{"compound": "In2NAs", "space_group": "P3m1", "system": "-0.5% biaxial strain in the (10-10) plane", "method": "GGA-PBEsol", "c lattice constant [Å]": 6.545, "mass density [g/cc]": 6.250, "average nearest-neighbor distance ⟨d_NN⟩ [Å]": 2.286, "distance from arsenic to the closest atom in its first coordination shell [Å]": 2.537, "first-shell As bond distance (max.) [Å]": 2.644, "ε_zz (z normal to the (10-10) plane) [%]": 0.521}
{"compound": "AlBP2", "space_group": "P-62m", "method": "rev-vdW-DF2", "remark": "doubtful", "c lattice constant [Å]": 6.563}
{"compound": "ordered Sc₀.₇₅In₀.₂₅N", "space_group": "P4/mmm", "system": "-1% uniaxial strain parallel to [100]", "method": "GGA-PBEsol", "c lattice constant [Å]": 9.115, "mass density [g/cc]": 5.518, "average nearest-neighbor distance ⟨d_NN⟩ [Å]": 2.226, "distance from nitrogen to the closest atom in its first coordination shell [Å]": 2.199, "first-shell N bond distance (max.) [Å]": 2.359, "average transverse strain [%]": 0.214}
{"compound": "L10 NiFe", "system": "+1% uniaxial strain parallel to [100]", "method": "GGA-PBE", "c lattice constant [Å]": 3.558, "mass density [g/cc]": 8.369, "average nearest-neighbor distance ⟨d_NN⟩ [Å]": 2.515, "distance from nickel to the closest atom in its first coordination shell [Å]": 2.515, "first-shell Ni bond distance (max.) [Å]": 2.540, "average transverse strain [%]": -0.241, "measured": "unstrained NiFe (tetrataenite, P4/mmm): density 8.275 g/cm³ (calculated from cell); unstrained NiFe (tetrataenite, tetraauricupride type, P4/mmm): a = 2.533, c = 3.582 Å (primitive tetragonal cell, Z=1)"}
{"compound": "MnCoPt₆", "space_group": "P4mm", "system": "+0.5% uniaxial strain parallel to [100]", "method": "GGA-PBEsol", "c lattice constant [Å]": 7.700, "mass density [g/cc]": 18.62, "average nearest-neighbor distance ⟨d_NN⟩ [Å]": 2.705, "distance from cobalt to the closest atom in its first coordination shell [Å]": 2.686, "first-shell Co bond distance (max.) [Å]": 2.734, "average transverse strain [%]": -0.175}
{"compound": "Hg4Sb", "space_group": "R-3m", "method": "GGA-PBEsol", "remark": "doubtful", "c lattice constant [Å]": 34.96}
{"compound": "BiSbTe3", "space_group": "R3m", "system": "-4.5% uniaxial strain along [11-20]", "method": "PBE+D3(BJ)", "c lattice constant [Å]": 30.51, "mass density [g/cc]": 7.429, "average nearest-neighbor distance ⟨d_NN⟩ [Å]": 3.040, "distance from tellurium to the closest atom in its first coordination shell [Å]": 2.984, "first-shell Te bond distance (max.) [Å]": 3.226, "average transverse strain [%]": 1.439}
{"compound": "tetragonal SrRuO₃", "space_group": "I4/mcm", "system": "+1.2% uniaxial strain parallel to [100]", "method": "r2SCAN meta-GGA", "c lattice constant [Å]": 7.967, "mass density [g/cc]": 6.419, "average nearest-neighbor distance ⟨d_NN⟩ [Å]": 2.105, "distance from ruthenium to the closest atom in its first coordination shell [Å]": 1.988, "first-shell Ru bond distance (max.) [Å]": 1.992, "average transverse strain [%]": -0.359, "measured": "unstrained SrRuO3 (orthorhombic, Pnma): density 6.484 g/cm³"}
{"compound": "Cu₂ZnSnSe₄", "space_group": "I-42m", "system": "-0.8% uniaxial strain parallel to [100]", "method": "r2SCAN meta-GGA", "c lattice constant [Å]": 11.45, "mass density [g/cc]": 5.641, "average nearest-neighbor distance ⟨d_NN⟩ [Å]": 2.437, "distance from selenium to the closest atom in its first coordination shell [Å]": 2.407, "first-shell Se bond distance (max.) [Å]": 2.584, "average transverse strain [%]": 0.313, "measured": "unstrained Cu2ZnSnSe4 (stannite, I-42m): a = 5.681, c = 11.34 Å (300 K), density 5.675 g/cm³ (300 K, X-ray)"}
{"compound": "Nb3VSe4Te4", "space_group": "P3m1", "system": "+3% biaxial strain in the (10-10) plane", "method": "PBE+D3(BJ)", "c lattice constant [Å]": 26.02, "mass density [g/cc]": 6.894, "average nearest-neighbor distance ⟨d_NN⟩ [Å]": 2.656, "distance from niobium to the closest atom in its first coordination shell [Å]": 2.591, "first-shell Nb bond distance (max.) [Å]": 2.792, "ε_zz (z normal to the (10-10) plane) [%]": -1.802}
{"compound": "Co4GeSi3", "space_group": "R3", "system": "-1.2% biaxial strain in the (10-10) plane", "method": "GGA-PBEsol", "c lattice constant [Å]": 7.639, "mass density [g/cc]": 7.535, "average nearest-neighbor distance ⟨d_NN⟩ [Å]": 2.305, "distance from silicon to the closest atom in its first coordination shell [Å]": 2.293, "first-shell Si bond distance (max.) [Å]": 2.773, "ε_zz (z normal to the (10-10) plane) [%]": 0.986}
{"compound": "Ba₃RhNbO₇", "space_group": "I4mm", "system": "under biaxial strain of +2.4% in the (100) plane", "method": "GGA-PBEsol", "c lattice constant [Å]": 21.82, "mass density [g/cc]": 6.565, "average nearest-neighbor distance ⟨d_NN⟩ [Å]": 2.177, "distance from oxygen to the closest atom in its first coordination shell [Å]": 1.927, "first-shell O bond distance (max.) [Å]": 2.089, "ε_zz (z normal to the (100) plane) [%]": -1.378}
{"compound": "HfNbN₂", "space_group": "P4/mmm", "system": "+2% uniaxial strain parallel to [100]", "method": "GGA-PBEsol", "c lattice constant [Å]": 4.433, "mass density [g/cc]": 11.32, "average nearest-neighbor distance ⟨d_NN⟩ [Å]": 2.217, "distance from hafnium to the closest atom in its first coordination shell [Å]": 2.217, "first-shell Hf bond distance (max.) [Å]": 2.226, "average transverse strain [%]": -0.672}
{"compound": "SnSi₅C₆", "space_group": "P3m1", "system": "under biaxial strain of +1.5% in the (10-10) plane", "method": "r2SCAN meta-GGA", "c lattice constant [Å]": 15.82, "mass density [g/cc]": 3.980, "average nearest-neighbor distance ⟨d_NN⟩ [Å]": 1.917, "distance from silicon to the closest atom in its first coordination shell [Å]": 1.859, "first-shell Si bond distance (max.) [Å]": 1.946, "ε_zz (z normal to the (10-10) plane) [%]": -0.492}
{"compound": "HgBa₂CoO₄", "space_group": "P4/mmm", "system": "+1.5% uniaxial strain parallel to [100]", "method": "GGA-PBEsol", "c lattice constant [Å]": 9.878, "mass density [g/cc]": 7.068, "average nearest-neighbor distance ⟨d_NN⟩ [Å]": 2.146, "distance from cobalt to the closest atom in its first coordination shell [Å]": 1.868, "first-shell Co bond distance (max.) [Å]": 1.904, "average transverse strain [%]": -0.396}
{"compound": "V₅B₂Si", "space_group": "I4/mcm", "system": "+1.2% uniaxial strain parallel to [100]", "method": "r2SCAN meta-GGA", "c lattice constant [Å]": 10.68, "mass density [g/cc]": 5.654, "average nearest-neighbor distance ⟨d_NN⟩ [Å]": 2.178, "distance from silicon to the closest atom in its first coordination shell [Å]": 2.458, "first-shell Si bond distance (max.) [Å]": 2.669, "average transverse strain [%]": -0.224, "measured": "unstrained V5B2Si (T2, I4/mcm): a = 5.81, c = 10.79 Å (X-ray powder diffraction)"}
{"compound": "L10 NiCu", "system": "under biaxial strain of +3% in the (100) plane", "method": "GGA-PBE", "c lattice constant [Å]": 3.715, "mass density [g/cc]": 8.641, "average nearest-neighbor distance ⟨d_NN⟩ [Å]": 2.452, "distance from nickel to the closest atom in its first coordination shell [Å]": 2.452, "first-shell Ni bond distance (max.) [Å]": 2.579}
{"compound": "ordered Sn₀.₅Ge₀.₅Te", "space_group": "R-3m", "system": "-1% uniaxial strain parallel to [11-20]", "method": "GGA-PBEsol", "c lattice constant [Å]": 21.29, "mass density [g/cc]": 6.569, "average nearest-neighbor distance ⟨d_NN⟩ [Å]": 3.006, "distance from tin to the closest atom in its first coordination shell [Å]": 3.123, "first-shell Sn bond distance (max.) [Å]": 3.126, "average transverse strain [%]": 0.288}
{"compound": "ordered Mg₀.₅Zn₀.₅O", "space_group": "P-4m2", "system": "under biaxial strain of +2.4% in the (100) plane", "method": "GGA-PBE", "c lattice constant [Å]": 4.660, "mass density [g/cc]": 3.997, "average nearest-neighbor distance ⟨d_NN⟩ [Å]": 2.008, "distance from zinc to the closest atom in its first coordination shell [Å]": 2.025, "first-shell Zn bond distance (max.) [Å]": 2.037, "ε_zz (z normal to the (100) plane) [%]": -1.781}
{"compound": "RbYCr2O6", "space_group": "P4/mmm", "system": "-1.2% uniaxial strain along [100]", "method": "GGA-PBE", "c lattice constant [Å]": 7.444, "mass density [g/cc]": 5.543, "average nearest-neighbor distance ⟨d_NN⟩ [Å]": 2.051, "distance from oxygen to the closest atom in its first coordination shell [Å]": 1.853, "first-shell O bond distance (max.) [Å]": 1.976, "average transverse strain [%]": 0.361}
{"compound": "AgInPCl", "space_group": "P3m1", "system": "under biaxial strain of +4.5% in the (10-10) plane", "method": "GGA-PBE", "c lattice constant [Å]": 7.410, "mass density [g/cc]": 4.122, "average nearest-neighbor distance ⟨d_NN⟩ [Å]": 2.443, "distance from chlorine to the closest atom in its first coordination shell [Å]": 2.474, "first-shell Cl bond distance (max.) [Å]": 3.384}
{"compound": "Zr₅Al₂C₃", "space_group": "R-3m", "system": "under biaxial strain of -0.8% in the (11-20) plane", "method": "GGA-PBEsol", "c lattice constant [Å]": 51.02, "mass density [g/cc]": 5.673, "average nearest-neighbor distance ⟨d_NN⟩ [Å]": 2.409, "distance from carbon to the closest atom in its first coordination shell [Å]": 2.229, "first-shell C bond distance (max.) [Å]": 2.364, "ε_zz (z normal to the (11-20) plane) [%]": 0.411}
{"compound": "anatase-type SnO₂", "space_group": "I4₁/amd", "system": "under biaxial strain of -1.5% in the (100) plane", "method": "GGA-PBEsol", "c lattice constant [Å]": 10.11, "mass density [g/cc]": 6.178, "average nearest-neighbor distance ⟨d_NN⟩ [Å]": 2.043, "distance from tin to the closest atom in its first coordination shell [Å]": 2.034, "first-shell Sn bond distance (max.) [Å]": 2.081, "ε_zz (z normal to the (100) plane) [%]": 0.954, "measured": "unstrained SnO2 (tetragonal, P42/mnm): density 7 g/cm³"}
{"compound": "Sr2TiRuO6", "space_group": "I4/m", "system": "+0.5% biaxial strain in the (100) plane", "method": "GGA-PBE", "c lattice constant [Å]": 7.923, "mass density [g/cc]": 5.665, "average nearest-neighbor distance ⟨d_NN⟩ [Å]": 2.124, "distance from strontium to the closest atom in its first coordination shell [Å]": 2.745, "first-shell Sr bond distance (max.) [Å]": 2.845, "ε_zz (z normal to the (100) plane) [%]": -0.387}
{"compound": "AgLi₃Se₂", "space_group": "R-3m", "method": "r2SCAN meta-GGA", "remark": "doubtful", "c lattice constant [Å]": 20.95}
{"compound": "RbC8", "space_group": "P6/mmm", "system": "-2% biaxial strain in the (0001) plane", "method": "GGA-PBEsol", "remark": "doubtful", "c lattice constant [Å]": 5.658}
{"compound": "Co₇Ge₂Si₂", "space_group": "P3m1", "system": "under biaxial strain of +2% in the (10-10) plane", "method": "DFT-LDA", "c lattice constant [Å]": 9.831, "mass density [g/cc]": 8.175, "average nearest-neighbor distance ⟨d_NN⟩ [Å]": 2.258, "distance from silicon to the closest atom in its first coordination shell [Å]": 2.200, "first-shell Si bond distance (max.) [Å]": 2.628, "ε_zz (z normal to the (10-10) plane) [%]": -1.775}
{"compound": "TaMoC₂", "space_group": "R-3m", "system": "under biaxial strain of +2.4% in the (10-10) plane", "method": "GGA-PBEsol", "c lattice constant [Å]": 15.51, "mass density [g/cc]": 11.48, "average nearest-neighbor distance ⟨d_NN⟩ [Å]": 2.197, "distance from tantalum to the closest atom in its first coordination shell [Å]": 2.197, "first-shell Ta bond distance (max.) [Å]": 2.228, "ε_zz (z normal to the (10-10) plane) [%]": -1.679}
{"compound": "PtTe", "space_group": "R-3m", "system": "-1.2% biaxial strain in the (10-10) plane", "method": "r2SCAN+D3(BJ)", "c lattice constant [Å]": 19.91, "mass density [g/cc]": 11.92, "average nearest-neighbor distance ⟨d_NN⟩ [Å]": 2.593, "distance from platinum to the closest atom in its first coordination shell [Å]": 2.593, "first-shell Pt bond distance (max.) [Å]": 2.728, "ε_zz (z normal to the (10-10) plane) [%]": 1.047, "measured": "unstrained PtTe (ZrCl type, R-3m): a = 3.963, c = 19.983 Å (monoclinic structure described in idealised rhombohedral symmetry, hexagonal axes)"}
{"compound": "Ba₂AgAuBi₂", "space_group": "P-6m2", "system": "-1% uniaxial strain parallel to [0001]", "method": "DFT-LDA", "remark": "doubtful", "c lattice constant [Å]": 8.935}
{"compound": "RuCoAl2", "space_group": "I4/mmm", "system": "+2% uniaxial strain along [100]", "method": "GGA-PBEsol", "c lattice constant [Å]": 11.61, "mass density [g/cc]": 7.152, "average nearest-neighbor distance ⟨d_NN⟩ [Å]": 2.506, "distance from cobalt to the closest atom in its first coordination shell [Å]": 2.503, "first-shell Co bond distance (max.) [Å]": 2.557, "average transverse strain [%]": -0.465}
{"compound": "Ru₂Ir₂Cu₃Al₇", "space_group": "P4mm", "system": "under biaxial strain of +2.4% in the (100) plane", "method": "GGA-PBE", "c lattice constant [Å]": 21.25, "mass density [g/cc]": 8.235, "average nearest-neighbor distance ⟨d_NN⟩ [Å]": 2.597, "distance from iridium to the closest atom in its first coordination shell [Å]": 2.583, "first-shell Ir bond distance (max.) [Å]": 3.092, "ε_zz (z normal to the (100) plane) [%]": -1.784}